We ran r²SCAN+rVV10 on AuSeO3 [P-1, #2] and found that its modulus of rigidity (G) is 15.2 GPa, its Young's modulus E is 39.3 GPa, its transverse contraction ratio is 0.29, its volumetric mass density is 7.07 g/cm3, its inverse volume compressibility is 26.8 GPa and its universal anisotropy is 3.2. When SrCa2Zn9 [R-3m] is calculated with r2SCAN meta-GGA, the modulus of rigidity (G) is 35.8 GPa, the Young's modulus E is 89.4 GPa, the transverse contraction ratio is 0.25, the volumetric mass density is 5.54 g/cm3, the inverse volume compressibility is 58.9 GPa and the universal anisotropy is 0.16. When SnSb4O12 [I4/mmm, #139] is calculated with r2SCAN meta-GGA, the modulus of rigidity (G) is 85.5 GPa, the Young's modulus E is 218 GPa, the transverse contraction ratio is 0.28, the volumetric mass density is 6.11 g/cm3, the inverse volume compressibility is 163 GPa and the universal anisotropy is 1.5. We ran r2SCAN meta-GGA on Hf7As4 [C2/m] and found that its modulus of rigidity (G) is 75.8 GPa, its Young's modulus E is 194 GPa, its transverse contraction ratio is 0.28, its volumetric mass density is 12.2 g/cm3, its inverse volume compressibility is 145 GPa and its universal anisotropy is 0.62. We ran r2SCAN meta-GGA on ThOs2Ge2 [I4/mmm, #139] and found that its modulus of rigidity (G) is 84.0 GPa, its Young's modulus E is 218 GPa, its transverse contraction ratio is 0.30, its volumetric mass density is 13.7 g/cm3, its inverse volume compressibility is 178 GPa and its universal anisotropy is 0.09. We ran r2SCAN meta-GGA on ScNb2Mn9 [C2/m, #12] and found that its modulus of rigidity (G) is 75.7 GPa, its Young's modulus E is 173 GPa, its transverse contraction ratio is 0.14, its volumetric mass density is 6.65 g/cm3, its inverse volume compressibility is 79.6 GPa and its universal anisotropy is 0.15. When NaTm(SO4)2 [P21/m] is calculated with r2SCAN meta-GGA, the modulus of rigidity (G) is 24.2 GPa, the Young's modulus E is 61.1 GPa, the transverse contraction ratio is 0.26, the volumetric mass density is 4.28 g/cm3, the inverse volume compressibility is 35.8 GPa and the universal anisotropy is 3.4. When CsNa2BO3 [Pmmn, #59] is calculated with r2SCAN meta-GGA, the modulus of rigidity (G) is 25.7 GPa, the Young's modulus E is 66.5 GPa, the transverse contraction ratio is 0.29, the volumetric mass density is 3.93 g/cm3, the inverse volume compressibility is 53.6 GPa and the universal anisotropy is 1.8. We ran r²SCAN+U on ZnFeF4 [Cmmm, #65] and found that its modulus of rigidity (G) is 35.3 GPa, its Young's modulus E is 96.2 GPa, its transverse contraction ratio is 0.36, its volumetric mass density is 4.60 g/cm3, its inverse volume compressibility is 115 GPa and its universal anisotropy is 2.1. When BaAg2O4 [I4_1/a, #88] is calculated with r2SCAN meta-GGA, the modulus of rigidity (G) is 30.7 GPa, the Young's modulus E is 83.2 GPa, the transverse contraction ratio is 0.36, the volumetric mass density is 6.55 g/cm3, the inverse volume compressibility is 90.3 GPa and the universal anisotropy is 1.7. When Ni4Rh [I4/m, #87] is calculated with r2SCAN meta-GGA, the modulus of rigidity (G) is 104 GPa, the Young's modulus E is 270 GPa, the transverse contraction ratio is 0.30, the volumetric mass density is 9.92 g/cm3, the inverse volume compressibility is 225 GPa and the universal anisotropy is 0.70. We ran r2SCAN meta-GGA on MgZr2Ni9 [P4/mmm, #123] and found that its modulus of rigidity (G) is 86.1 GPa, its Young's modulus E is 222 GPa, its transverse contraction ratio is 0.29, its volumetric mass density is 8.17 g/cm3, its inverse volume compressibility is 173 GPa and its universal anisotropy is 0.39.